{"formula": "Al1 Mn2 Si1", "sg": "P4/mmm", "case": "(110) facet, 6.1 Å thick film", "xc": "HISS", "electronic density of states near the Fermi level (within about 0.2 eV) [states/eV per atom]": 0.242, "electron spin polarization in an energy window around E_F [%]": -37.18, "maximum site-projected spin moment [Bohr magnetons]": 3.900}
{"formula": "O3 V1 Zn1", "sg": "Cmcm", "case": "N atom occupying an O lattice site (4-fold site), substitution level 1/18", "xc": "PBEsol", "length of lattice vector a [angstrom]": 5.266, "length of lattice vector b [angstrom]": 10.12, "lattice constant c [angstrom]": 5.174, "avg. dopant–NN distance (4 neighbors) [angstrom]": 1.938, "per-atom volume change ΔV/V_0 [%]": -0.266}
{"formula": "Hf2 S4 Te2 Zr1", "sg": "P-3m1", "case": "neutral Te-on-S antisite (next to 3 Hf), 36-site supercell", "xc": "vdW-DF", "electronic density of states near the Fermi level (within about 0.4 eV) [states/eV per atom]": 0.235}
{"formula": "Al9 Mo1 Nb1 Ta1", "sg": "Fmm2", "xc": "r2SCAN", "length of lattice vector a [angstrom]": 5.401, "length of lattice vector b [angstrom]": 8.455, "lattice constant c [angstrom]": 16.21}
{"formula": "As1 Au1 Cs5 P1", "sg": "R3m", "xc": "HSE06", "calculated density [g/cm3]": 5.061, "⟨d_NN⟩ [angstrom]": 3.229, "length of lattice vector a [angstrom]": 6.230, "lattice constant c [angstrom]": 28.33, "mean shortest distance from As to any other atom [angstrom]": 2.531, "mean shortest distance from P to any other atom [angstrom]": 2.385}
{"formula": "Ga3 Rh1 Y2", "sg": "P6₃/mmc", "case": "(10-10) facet, 9.4 Å thick film", "xc": "r2SCAN", "vacuum work function [eV]": 3.06}
{"formula": "Ag5 Zr1", "sg": "P4/mmm", "xc": "r²SCAN+rVV10", "electronic density of states near the Fermi level (within about 0.4 eV) [states/eV per atom]": 0.467}
{"formula": "VNi2Al", "sg": "P4/mmm", "case": "neutral Al-on-Ni antisite, 32-atom cell, from the pure elements", "xc": "PET-OMat-S (machine-learned potential)", "formation energy E_f [eV]": 0.73}